Simulation summary

r2SCAN on r2SCAN+rVV10 geometries predicts that a free-standing (100) film of 6 cation layers cut from polar orthorhombic (Pca21) HfO2 (polar axis c, with 1 H2O taken up on each face per 25 Å² cell) (remark: not checked against measurements) has an E_form from bulk monoclinic P21/c and free molecular H₂O at 0 K of 177.3 meV per cation and a relative energy of the parent bulk polymorph, referenced to bulk monoclinic P21/c of 61.7 meV per cation.

PBEsol (partly with r2SCAN force constants) + T-matrix and Boltzmann transport gives nitrogen-site phosphorus in beta-silicon nitride in P6₃/m (6h N site, charge +1, 1 unpaired electron, no free-carrier scattering, averaged over directions) (remark: the same calculation in r2SCAN missed its lab check on dopants that give free carriers; the defect's scattering is probably a little low; leaves out scattering by the defect's spin or reorientation; rough, as it's largely extrapolated to long waves; this method makes the pure crystal's conductivity far too high; rough, as an atom is too loosely held to be harmonic) a κph (T = 300 K, n_def = 1 × 10²¹ cm⁻³) of 20.8 W/m-K.

r2SCAN+rVV10//rev-vdW-DF2 predicts that the elementary reaction *Al(Me-amd)(C₂H₅)₂ → *Al(Me-amd)(C₂H₅) + *C₂H₅ on Al₃Sc(111) (Al/Sc termination) (Me-amd: N,N'-dimethylacetamidinate) (remark: the same calculation in rev-vdW-DF2 missed its lab check) has a forward barrier Ea,fwd, referenced to the adsorbed reactant of 0.55 eV and a transition-state energy relative to the gas-phase reactant of -0.93 eV.

ωB97X-D3(BJ) gives gaseous SiFBrI2 (name: bromofluorodiiodosilane) a ZPE of 0.180 eV, a lowest harmonic vibrational frequency of 78 cm^-1 and a highest harmonic frequency ω_max of 915 cm^-1.

HSE06 predicts that interstitial niobium in silicon-I (spin-1/2 defect with charge 0 in a roughly C_3v configuration) (remark: sensitive to the k-mesh) has a combined contribution of all niobium atoms to the net spin magnetisation of 0.42 electrons and a combined contribution of all silicon atoms to the net spin magnetisation of 0.58 electrons.

r2SCAN predicts that the complex formed by interstitial fluorine and interstitial fluorine in monoclinic IGZO (InGaZnO₄) in P2/m (Ga and Zn ordered in rows, charge 0, on the O site with 2 Ga at 1.89 to 1.90 Å and 2 Zn at 1.99 to 2.34 Å, atom: O with 1 O at 1.47 Å, 1 Ga at 1.94 Å and 1 Zn at 1.95 Å, part of the defect) has an O Bader charge q (ground state) of -0.69 e.

PBEsol on rescaled r2SCAN geometries predicts that interstitial oxygen in cubic silver (Ag) in Fm3̄m (most favorable site, O 6-fold coordinated to Ag, μ_O referenced to H₂O consumed and H₂ formed) (remark: the same calculation in r2SCAN missed its lab check on heats of solution) has a heat of solution without zero-point correction of 2.91 eV and a ZPE-corrected solution energy (ZPE from r2SCAN) of 2.67 eV.

LC-ωPBE-D3(BJ)/SMD//B3LYP-D4 gives the aqueous Si(SiH₃)₃–Cl + F⁻ reaction (Si–Cl scission, cluster model of Si after halogen etching) (no further explicit waters, etchant at 1 mol/L, direct path with no adduct) (remark: this method missed its lab check; no saddle was found, so a constrained structure stands in for it; with so few waters the separated reactants lie too high, so the etchant seems too reactive) a relative free energy of the TS (Si-F formation and Si-Cl cleavage, separated reactants = 0, 25 °C) of 25.2 kJ mol⁻¹.

r2SCAN with HSE06 band edges predicts that interstitial boron in sphalerite zinc selenide (each chemical potential set to the energy per atom of the pure element) (remark: a lower state may be missing; not checked against measurements) has a defect formation energy E^f for a mid-gap Fermi level of 4.06 eV and a thermodynamically stable charge state at EF = E_VBM + Eg/2 of 1 e.

HSE06 predicts that near-interface V_O, monoclinic ZrO₂(001) on amorphous SiO₂ (m-ZrO₂, 1.5 Å from interface 1, 3×Zr coordination) (remark: one site in one model; this method missed its lab check) has a Fermi contact coupling of 91Zr at the atom carrying the most spin, charge state +1 of -113.2 MHz.

PBEsol (partly with r2SCAN force constants) + T-matrix and Boltzmann transport gives silicon-site phosphorus in 4H-silicon carbide in P6₃mc (4H structure, k site of the Si sublattice, defect charge +1, 1e20 defects per cm³, phonon-carrier scattering excluded, isotropic average) (remark: the same calculation in r2SCAN missed its lab check on dopants that give free carriers; the defect's scattering is probably a little low) a kL (T = 300 K, boundary scattering length 20 nm) of 31.0 W/m-K, a kL (T = 300 K, boundary scattering length 100 nm) of 88.4 W/m-K and a kL (T = 300 K, boundary scattering length 1000 nm) of 219 W/m-K.

transition-state theory on HSE06-D3(BJ)//r2SCAN+rVV10 predicts that the reaction [C6H6N]* + MoCl5 → Cl* + [C6H6N]MoCl4 at a full inhibitor layer of aniline (bound by aniline + OH* → C6H6N* + H2O; 4.5 per nm²), less one molecule per cell, on amorphous Al2O3 with 7.2 OH per nm² (1.11 nm² cell, gas at 10 Pa) (remark: not checked against measurements; from a constrained structure, not a true saddle; one patch of a glass that a learned potential made; the slab has a lower form; with estimated vibrations) has an Arrhenius activation energy at 400 °C, relative to the adsorbed state of 0.02 eV, a base-10 logarithm of the unimolecular rate constant from the adsorbed state in s⁻¹ at 400 °C of 10.2 and a decadic logarithm of the reaction probability per incident molecule at 400 °C of -1.9.

LC-ωPBE-D3(BJ)/SMD//B3LYP-D4 gives aqueous Ge-O scission with H₂O₂ as the etching species (no O-O cleavage, Ge(OH)₃-OGe(OH)₃ cluster for GeO₂) (microsolvated by 3 extra waters, 1 mol/L etchant, associative route) (remark: this method missed its lab check; the change with temperature is unreliable) a decadic logarithm of the Eyring–Polanyi rate per bond in s⁻¹ at 80 °C with etchant at 1 mol dm⁻³ of 3.0.

B3LYP-D4/C-PCM predicts that the third transition state (TS3) in the mechanism by which H₂SO₄ breaks the Si–O bond of Si(OH)₂F-OSi(OH)₃ (a cluster representing SiO₂) in water (3 further explicit waters, etchant at 1 mol/L, its parts already together, associative path; at this point: Si-O breaks) has a d(Si–O) for the bond to the leaving group of 2.284 angstrom and an unsigned wavenumber of the imaginary mode of 134 cm^-1.

HISS predicts that V_O near the interfaces of a HfO₂/SiO₂ bilayer on Si(001) (2.6 Å into the amorphous SiO2 from interface 1, the upper (001) face of Si against SiO2, total charge 0, reaction: among the atoms of Si-Si + HF, a step that breaks F-H and forms Hf-O, O-Hf, Si-H and Si-F) (remark: one path at one site in one model; a more direct path may be much lower; not checked against measurements) has a saddle-point energy relative to the neutral site and HF at infinite separation of 1.31 eV.

RPBE//rev-vdW-DF2 gives the Mo(CO)₂ adsorbate on a Mo/Si-terminated (110) slab of tetragonal MoSi₂ (remark: the same calculation in rev-vdW-DF2 missed its lab check) a formation energy w.r.t. Mo(s) + CH₄(g) + H₂O(g) + H₂(g) of 3.76 eV.

CCSD(T)//ωB97X-D3(BJ) predicts that the gas-phase dissociative ionization e⁻ + InH(OMe)2 → InH(OMe) + OCH3⁺ (rearranged) + 2 e⁻ (remark: not checked against measurements) has a thermodynamic energy threshold E_thr at 0 K of 10.37 eV.

r2SCAN+rVV10 with HSE06 band edges predicts that interstitial Zn in 2H-WSe2 in P63/mmc (with the pure elements as reservoirs) (remark: a lower state may be missing; not checked against measurements) has a defect formation energy E^f for a mid-gap Fermi level of 2.05 eV and a thermodynamically stable charge state at EF = E_VBM + Eg/2 of 1 e.

r2SCAN+rVV10 gives the reaction B-N + H2O → B-OH + H-N of one molecule with one B-N bond in amorphous SiBCN with 8% H (modelled as Si28B24N54C8H10) (at one 1.43 Å bond picked as typical, with the attacked B bonded to 3 N, and the leaving N to 3 B at angles of 111° and 123° to the bond, at the transition state) (remark: the glass is a bond-switching model; the attacked bond doesn't fully break) a magnitude of the imaginary frequency with all other glass atoms fixed of 1253 cm^-1, a separation between the B under attack and the departing N of 1.58 angstrom, a separation between the B under attack and the incoming molecule's O of 1.60 angstrom, a distance between the attacking molecule's oxygen and the transferring hydrogen of 1.29 angstrom and a distance d(N–H) between the leaving and transferred atoms of 1.28 angstrom.

r2SCAN with a full core hole gives an O atom (neighbours Zn at 1.97 Å (which has 4 O), In at 2.11 Å (5 O), In at 2.16 Å (6 O), In at 2.52 Å (6 O)) in amorphous In-Ga-Zn-O (In:Ga:Zn = 5:1:3) (no defects, quench #1, broadening = 1 eV, energy calibrated to expt. ZnO peak) (remark: such values missed their lab check; a learned potential made the glass) an O K-edge onset energy (σ = 0.25 Mb) of 531.60 eV, an absorption-weighted mean photon energy ⟨E⟩ at the O K edge from 528 to 548 eV of 538.24 eV, an E_peak (O K-edge XAS, peak 1 of 3) of 533.2 eV, an absorption peak position E_peak at the O K edge (peak 2 of 3) of 535.6 eV and an O K-edge XANES peak position (peak 3 of 3) of 545.9 eV.

transition-state theory on optB88-vdW//r2SCAN+rVV10 predicts that the reaction Ru(chd)(CO)3 → Ru(chd)(CO)2* + CO* (Ru(chd)(CO)3 = tricarbonyl(1,3-cyclohexadiene)ruthenium) at a full inhibitor layer of (dimethylamino)trimethylsilane (bound by SiMe3(NMe2) → SiC5H14N* + ½ H2; 1.9 per nm²) on Ru(0001) (clean surface) (surface cell area 1.57 nm², p = 10 Pa) (remark: not checked against measurements; from a constrained structure, not a true saddle; the inhibitors move aside, over an unknown barrier; the rate leaves out the wait in a deeper state, so may be far too fast; the top may be a constrained point on the way into the layer; with estimated vibrations) has a log10 of the net rate per site in s⁻¹ at 150 °C, ignoring competing reactions of 3.4, a log10 of the net rate per site in s⁻¹ at 250 °C, ignoring competing reactions of 2.4 and a log10 of the net rate per site in s⁻¹ at 350 °C, ignoring competing reactions of 1.7.

CCSD(T)//PBE0-D3(BJ) gives the gas-phase reaction RuCpH(CO)2 → RuCp(CO)2 + H (remark: not checked against measurements) a ΔH_diss(298 K) of the bond of 321.3 kJ mol⁻¹.

ωB97M-V/SMD//B3LYP-D4 gives the aqueous oxidation of the Si-Si bond of Si(OH)-Si at a corner of a ten-atom cage cut from silicon and capped with H, as on a (111) face (a cluster model of silicon) by peracetic acid (with 3 extra water molecules treated explicitly, 1 mol L⁻¹ etchant, oxidation via a multistep mechanism) (remark: this method missed its lab check) a ΔE_elec of the reactant complex vs. separated reactants of -44.1 kJ mol⁻¹, an electronic energy of TS1 (Si–O bond formation and 2 H transfers) relative to the separated reactants of 16.4 kJ mol⁻¹, an Eel(adduct intermediate) − Eel(separated reactants) of 6.8 kJ mol⁻¹, an electronic energy of the second transition state relative to the separated reactants (Si-O forms, Si-Si breaks and O-O breaks) of 24.8 kJ/mol and a ΔEel(separated reactants → product complex) of -553.9 kJ mol⁻¹.

r2SCAN gives monoclinic (P21/c) HfO2 with Si on 6.25% of the cation sites and uncompensated vacancies on 3.12% of the O sites (stress-free, one quasi-random Hf30Si2O62 cell) (remark: not checked against measurements) a shortest cell edge in the pseudocubic setting of 5.108 angstrom, an intermediate-length cell edge in the pseudocubic setting of 5.129 angstrom and a longest edge of the pseudocubic cell of 5.322 angstrom.

ωB97M-V without VV10//ωB97X-D3(BJ) gives gaseous AlH(NH2) (name: amidohydridoaluminium) a total dipole moment of 0.99 D.

rev-vdW-DF2 gives atomic Cl adsorbed on bare cubic TaN(100), distorted (coverage 0.65 per nm²) (remark: the thin slab distorts; the surface is metastable, as it has a lower form) a shortest bond from adsorbate Cl to surface Ta of 2.40 angstrom.

ωB97M-V/SMD//B3LYP-D4 with no outer waters predicts that [Ti(C₄H₃O₆)(OH)₃(H₂O)]²⁻ in aqueous solution (distorted octahedral, singlet, ligand bound by 1 alcohol O and 1 carboxyl O, protonated at alcohol O; ligand, in any protonation state: L-tartrate) has a q_IAO(Ti) of 1.45 e, an intrinsic atomic orbital charge on the L-tartrate ligand of -2.15 e, an OH2 ligand group charge from intrinsic atomic orbital analysis of 0.05 e, a mean IAO fragment charge per hydroxido ligand of -0.45 e and a partial charge on the most positive H atom from intrinsic atomic orbital analysis of 0.415 e.

rev-vdW-DF2//r2SCAN+rVV10 gives AlCl₃ on clean Ge(100)-p(2×2) with buckled dimers (molecular adsorption, coverage 0.78 nm⁻²) (remark: the same calculation in r2SCAN+rVV10 missed its lab check; counts from the monomer, though the vapour can be largely dimers) an adsorption energy E_ads (negative = exothermic) of -1.55 eV.

r2SCAN+rVV10 predicts that an N atom (in C2H6N; bonded to 2 C, and to 2 Ga of the surface) of the adsorbed product of the step SiMe3(NMe2) → SiMe3* + NMe2* on bare β-Ga2O3(010) (coverage 0.73 per nm²) (remark: the surface is metastable, as it has a lower form; the product may have lower forms) has an interatomic distance between bonded N and C atoms of 1.49 angstrom, a shortest N–Ga bond length to the surface of 2.01 angstrom, a maximum N–Ga bond distance to the substrate of 2.03 angstrom and a height above the topmost non-hydrogen atom of the adsorbate-free surface of 1.3 angstrom.

r2SCAN gives GaAs (F-43m) with S on 3.7% of the As sites (8.1×10²⁰ cm⁻³) (periodic array of neutral dopants, at the undoped r2SCAN lattice, no spin-orbit coupling) (remark: not checked against measurements) a valence-band shift ΔEv relative to the undoped crystal, aligned at the host cores of -0.081 eV, a Bloch character retained by the valence band edge of 97 %, a S character at the top of the valence band of 1.3 %, an EC(doped) − EC(undoped) with the host cores aligned of -0.217 eV, an unfolded spectral weight of the conduction band minimum of 79 % and a S-projected weight of the conduction-band edge of 5.2 %.

LAK on r2SCAN geometries gives an In atom (neighbours O at 2.10, 2.18, 2.22 and 2.32 Å; H at 1.78 Å; nearest metal In at 3.27 Å; 1.77 Å from the defect) at an O vacancy holding one H (charge +1; as H on metal; the missing O was bonded to 4 In; nearest metals In at 1.8 Å, In at 2.6 Å, In at 2.6 Å, In at 3.6 Å and In at 3.6 Å) in amorphous-phase In₂O₃ (remark: such values missed their lab check, which had only other elements; a learned potential made the glass; includes a lasting rearrangement of the glass) a quadrupole coupling constant C_Q of ¹¹⁵In of -315 MHz and an asymmetry parameter of the nuclear quadrupole interaction of 0.22.

CCSD(T)//PBE0-D3(BJ) gives the gas-phase reaction Al(N(CH3)2)2Br → Al(N(CH3)2)Br + N(CH3)2 (remark: not checked against measurements) a ΔH_298K of reaction of 382.3 kJ mol⁻¹.